{"compound": "surface reaction Al(N(CH₃)₂)3I(ads) → Al(N(CH₃)₂)2I(ads) + N(CH₃)₂(ads) on aluminum-terminated Al₃Ti(110)", "method": "RPBE//rev-vdW-DF2", "remark": "this method puts whole depositions too far uphill", "ΔrE for separately adsorbed species [eV]": -1.18}
{"compound": "RuAl(110) with 1.0 chlorine atoms per square nanometre on the terrace", "system": "etch step *Al + *Cl → AlCl(g) (the Al is an adatom, and takes Cl from the terrace), 1.00 nm² cell", "method": "r²SCAN+rVV10", "remark": "not checked against measurements; r2SCAN+rVV10's magnetism here may be an artefact", "reaction energy including product desorption [eV]": 3.21, "energy change of the surface reaction up to the adsorbed products, without desorption [eV]": -0.28, "reaction energy of the product desorption step [eV]": 3.49}
{"compound": "the reaction cyclo[CH2CH2CH2CH2CHCH]* → cyclo[CH2CH2CH2CHCHCH]* + H* on Mo(110)", "method": "r²SCAN+rVV10//rev-vdW-DF2", "remark": "not checked against measurements", "ΔrE for separately adsorbed species [eV]": -0.61}
{"compound": "a-SiO₂ (4.1 OH/nm²)", "system": "reaction O-H* + Hf(MeCp)2Me(OMe) → O-Hf(MeCp)2Me* + MeOH (Hf(MeCp)2Me(OMe) = methoxo(methyl)bis(methylcyclopentadienyl)hafnium) at a full inhibitor layer of butylphosphonic acid (bound by BuPO3H2 + OH* → PC4H10O3* + H2O; 3.4 per nm²), less one molecule per cell,, 1.45 nm² cell", "method": "ωB97M-V//r²SCAN+rVV10", "remark": "not checked against measurements; a spectator ligand has slipped on or left its metal; one patch of a glass that a learned potential made; the separated products may be too high; the slab has a lower form", "overall energy change of reaction from isolated reactants to isolated products [eV]": 0.60}